compound; symmetry; functional; calculated band gap [eV]
NaCuSi6As6; P2/m; r²SCAN; 1.53